Computed values

crystal	space group	case	method	remark	result
non-crystalline Ga-Zn oxide of metal composition Ga:Zn = 1:5	-	O atom (bonded to 1 Ga and 3 Zn; 2.77 Å from the defect) at an O vacancy (charge 0; the missing O was bonded to 5 Zn; nearest metals Zn at 1.9 Å, Zn at 2.0 Å, Zn at 2.1 Å, Zn at 2.4 Å and Zn at 2.6 Å)	r2SCAN	such values missed their lab check; a learned potential made the glass	¹⁷O quadrupole coupling C_Q (eQV_zz/h) -3.41 MHz; electric field gradient asymmetry parameter 0.29
hydroxylated β-Ga2O3(010), with 5.8 terminal OH and 5.8 bridging OH per nm²	-	Ga atom (in CH2Ga; bonded to C, and to 3 O of the surface) of the adsorbed product of the step O-GaMe2* → O-Ga(CH2)* + CH4 (earlier: GaMe3 binds at O-H and loses Me as CH4), coverage 0.73 per nm²	r2SCAN ΔSCF on r2SCAN+rVV10 geometries	not checked against measurements; the product may have lower forms	Ga 2p3/2 XPS chemical shift vs. Ga bonded to 3 C in gas-phase TMGa -0.31 eV; ΔEIS(Ga 2p3/2) relative to Ga bonded to 3 C in gaseous GaMe3 0.56 eV; final-state (screening) contribution to the Ga 2p3/2 core-level shift relative to Ga bonded to 3 C in gaseous GaMe3 -0.87 eV
reaction Rh(acac)(cod)* + O* → Rh(CH3C(O)CHC(CH2)O)(cod)* + OH* on Rh(100)	-	acac: acetylacetonate, cod: 1,5-cyclooctadiene	rev-vdW-DF2	this method puts whole depositions too far uphill; a bond is so stretched that an adsorbate may be little more than its pieces	ΔE_rxn (species adsorbed separately) -0.33 eV
Si3H8(ads) → SiH3SiH2SiH2(ads) + H(ads) on Si-terminated TaSi2(10-12), N(CH3)2-precovered at 3.9 nm⁻²	-	1.53 nm² of surface per periodic cell	rev-vdW-DF2	not checked against measurements; an adsorbed state may be short-lived; it may split as it lands; the surface itself rearranges; the layer rearranges into a higher form than its reference, and a lower one may exist	ΔE_rxn (species adsorbed separately) -0.38 eV
amorphous SiO2 slab bearing 4.1 OH per square nanometer of surface	-	band of the O-H stretch of hydrogen-bonded OH bonded to Si (the lower in wavenumber of 2 such; one mode per cell) at the reacting site before the step (O)2Hf(NEtMe)2* + H2O → (O)2Hf(NEtMe)(OH)* + HNEtMe (earlier: Hf(NEtMe)4 binds at O-H and loses NEtMe as HNEtMe, then the grafted group loses NEtMe as HNEtMe to another O-H), cell covering 1.5 square nanometres	r2SCAN+rVV10	one small patch, and a learned potential made the glass	avg. bond length (stretching bonds) 0.977 Å; longitudinal Cartesian force constant between the bonded atoms 42.3 eV/Å²; H···O H-bond distance 1.79 Å
hexagonal La2O3	P-3m1	N on O's site next to N on O's site, charge -1, spin 1/2, on the O site with 6 La at a mean 2.73 Å and the O site with 4 La at a mean 2.39 Å, about Cs symmetry, nucleus: La with 6 O at 2.35 to 2.74 Å and 1 N at 2.74 Å, 2.74 Å from the atom with the most spin, mean of 2 alike	HSE06	this charge is never the stable one; the isotropic part lacks core polarization	isotropic hyperfine constant a_iso of ¹³⁹La 23.2 MHz; lanthanum-139 axial hyperfine parameter b (with A∥ = a + 2b) 13.9 MHz
Cd-doped wurtzite ZnO with Cd on 8.33% of cation sites	-	(0001) growth plane, +3% biaxial strain, disorder represented by a single quasi-random Zn44Cd4O48 supercell	LDA	not checked against measurements	a 3.314 Å; unit-cell edge c 5.010 Å
Ga7AlAs8	F-43m, #216	substitutional Pt impurity at the Al site, atomically ordered alloy	r2SCAN with HSE06 band edges	a charge may not be stable; a further charge may be stable	q_min (lowest stable charge state) -2 e
molybdenum disilicide	I4/mmm, #139	interstitial Sb diffusion	r2SCAN	not checked against measurements	migration barrier within the (001) plane 2.90 eV; Em (3D), upper bound 4.04 eV
polar orthorhombic (Pca21) ZrO2 with Ca on 6.25% of the cation sites and Ta on 12.5% of the cation sites	-	stress-free, one quasi-random Zr26Ta4Ca2O64 cell, uniform polarization reversal through the tetragonal structure	PBEsol	not checked against measurements	polarisation switching barrier 34.9 meV per formula unit; ΔE(reversed − initial), same dopant site occupancy -11.1 meV per formula unit; switched charge density along c divided by two (Ps) 52.3 μC cm⁻²
β-Si3N4(0001) (6.0 OH/nm², 6.0 NH/nm²)	-	ordered monolayer of the silanetriol C7H10O3Si (O-H* + R-Si(OH)3 → O-Si(OH)2R* + H2O, R = benzyl)	r2SCAN+rVV10 on rev-vdW-DF2 geometries	this kind of calculation missed its lab check; the silanes aren't cross-linked	molecular surface concentration (2 or 4, whichever has the lower energy per molecule) 2.00 molecules/nm²
gas-phase proton-transfer reaction Nb(OH)2Cl3 + H2O → Nb(OH)3Cl2 + HCl	-	-	transition-state theory with Eckart tunneling on PW6B95-D3(BJ)//ωB97X-D3(BJ)	the same calculation in ωB97M-V missed its lab check on rates	log₁₀ of the rate coefficient in cm³ molecule⁻¹ s⁻¹ at 100 °C in the high-pressure limit -15.1; log₁₀ of the rate coefficient in cm³ molecule⁻¹ s⁻¹ at 200 °C in the high-pressure limit -14.7; log₁₀ of the rate coefficient in cm³ molecule⁻¹ s⁻¹ at 300 °C in the high-pressure limit -14.4; log₁₀ of the rate coefficient in cm³ molecule⁻¹ s⁻¹ at 400 °C in the high-pressure limit -14.1
Pt(MeCp)Me3 adsorbed on chlorinated rutile TiO2(110), with 2.6 terminal Cl and 2.6 bridging Cl per nm²	-	adsorbed without dissociation, 0.87/nm²	r2SCAN+rVV10	-	adsorption-induced deformation energy of the surface 0.27 eV; deformation energy of the adsorbate 0.19 eV; adsorbate-surface interaction energy relative to the deformed fragments -1.49 eV; nonlocal correlation contribution to the adsorption energy (dispersion) -0.70 eV
amorphous In-Ga-Zn-O (In:Ga:Zn = 2:1:2)	-	Ga atom (neighbours O at 1.79, 1.85 and 1.96 Å; nearest metal Zn at 2.88 Å; 1.83 Å from the defect) with the most spin in its sphere at an O vacancy with one H 3.8 Å away (charge 0; as H on metal; the missing O was bonded to 2 In and 1 Zn; the metals nearest to the vacant site are Zn at 1.6 Å, Ga at 1.8 Å, Zn at 2.2 Å, Zn at 3.1 Å and In at 3.1 Å)	HSE06 on r2SCAN geometries	not checked against measurements; a learned potential made the glass; this method's Ga and In couplings were 30 to 70% too small in two measured radicals; the isotropic part lacks core polarization; this form is never the stable one in HSE06	⁶⁹Ga isotropic hyperfine coupling constant 1545 MHz; principal ⁶⁹Ga hyperfine coupling constant of smallest magnitude 1477 MHz; intermediate-magnitude principal component of the gallium-69 hyperfine interaction 1484 MHz; largest-magnitude ⁶⁹Ga A-tensor principal component 1674 MHz
non-crystalline In-Zn oxide of metal composition In:Zn = 1:2	-	O atom (bonded to 3 In and 1 Zn; 3.54 Å from the defect) at interstitial H (charge -1; as a hydroxyl; nearest metals Zn at 2.2 Å, Zn at 2.4 Å, Zn at 2.5 Å, In at 2.7 Å and In at 2.7 Å)	HSE06 on r2SCAN geometries	such values missed their lab check; a learned potential made the glass; metals trap two of the electrons, and in HSE06 such forms are almost never as stable as charge +1; includes a lasting rearrangement of the glass; the sign means little, as η is near 1	¹⁷O quadrupole coupling C_Q (eQV_zz/h) 1.90 MHz
pristine In0.5Ga0.5As(110)	-	Cl atom (in Cl5Si2; bonded to Si; one of 5 alike) of reacted Si2Cl6 (split into Cl5Si2 (on As) and Cl (on Ga)), adsorbed at an areal density of 0.69/nm²	r2SCAN ΔSCF on r2SCAN+rVV10 geometries	its lab check passed, but had no case like this; the alloy is an ordered stand-in; other products may be lower	EB(Cl 2p3/2) (adsorbate-free surface E_vac = 0, calibrated to one experimental line) 205.15 eV